compound, system, method, remark, result
clean ruthenium (0001) surface, "tetrakis(dimethylamido)hafnium adsorbed on a full inhibitor layer of isopropanol (bound by iPrOH → C3H7O* + ½ H2; 3.8 per nm²), less one molecule per cell,, 10 Pa gas pressure, 1.57 nm² cell", transition-state theory on optB88-vdW//r2SCAN+rVV10, "not checked against measurements; it binds more strongly between the inhibitors; rates may be too high at low temperature; the inhibitors move aside, over an unknown barrier; with estimated vibrations", "log10(equilibrium coverage) of the molecularly adsorbed species at 250 °C, as a fraction of sites and with reactions neglected -14.2"
"amorphous Si2N2O surface model with NH2, OH and NH groups at respective areal densities of 1.7, 3.4 and 3.4 nm⁻²", "reaction N-H* + SiHCl3 → N-SiHCl2* + HCl, 1.18 nm² of surface per supercell", HSE06-D3(BJ)//r2SCAN+rVV10, not checked against measurements; its edge-sharing tetrahedra may be unusually reactive; one patch of a glass that a learned potential made; the product isn't quite the equation's; the slab has a lower form, E(separated products) − E(separated reactants) -0.13 eV
atomic carbon adsorbed on rhodium (211) with oxygen preadsorbed at 7.5 atoms/nm², slab area 1.07 × 10⁻¹⁴ cm² per cell, r2SCAN+rVV10//rev-vdW-DF2, "the same calculation in rev-vdW-DF2 missed its lab check on clean surfaces; the layer rearranges into a higher form than its reference, and a lower one may exist; the slab's lower magnetic state isn't used", formation energy ΔE_f with respect to gaseous CH4 and H2 1.45 eV; ΔΔE_ads vs. clean surface (positive = weaker binding) 0.52 eV
gas-phase reaction InClBr2⁻ → InBr2 + Cl⁻, -, ωB97M-V//ωB97X-D3(BJ), not checked against measurements, E_diss at 0 K 2.50 eV